BaInPtZn [Cm]
functional: optB88-vdW
density of states within about 0.4 eV of the Fermi level: 0.585 states/eV per atom

Cu4Ni2Sn3Sb3 [R32]
functional: DFT-PBEsol
density of states within about 0.4 eV of the Fermi level: 0.401 states/eV per atom

HfTe6TiZr [P312]
functional: BEEF-vdW
density of states within about 0.4 eV of the Fermi level: 0.464 states/eV per atom

GaNbPd2 [F222]
functional: DFT-r2SCAN
density of states within about 0.4 eV of the Fermi level: 0.483 states/eV per atom
highest zone-centre vibration of the computed cell: 232.3 cm⁻¹

MoNb5 [Cmmm]
functional: TM
density of states within about 0.4 eV of the Fermi level: 1.213 states/eV per atom

TaNb2V2 [Cmcm]
functional: DFT-r2SCAN
density of states within about 0.4 eV of the Fermi level: 1.496 states/eV per atom
highest zone-centre vibration of the computed cell: 238.7 cm⁻¹
energy of mixing from Ta3V2 and Nb3V2 in the I4/mmm structure: 6.742 meV/atom

S2Zr3 [I4/mmm]
functional: r2SCAN+rVV10
density of states within about 0.4 eV of the Fermi level: 0.471 states/eV per atom

MgScCuAg3 [R3m]
functional: DFT-HSE06
density of states within about 0.4 eV of the Fermi level: 0.434 states/eV per atom
shear modulus (Hill average): 38.45 GPa
Young's modulus (Hill average): 100.2 GPa
highest zone-centre vibration of the computed cell: 257.4 cm⁻¹
energy of mixing from MgScCu4 and MgScAg4 in the F-43m structure: 15.46 meV/atom
Poisson's ratio (Hill average): 0.302